Calculated properties

- wz-BeO with a cation-site Zn concentration of 33.3%, zero pressure, one Be32Zn16O48 SQS: r2SCAN+rVV10 mean q_B(Be) 1.76 e, mean q_B(Zn) 1.29 e, mean q_B(O) -1.60 e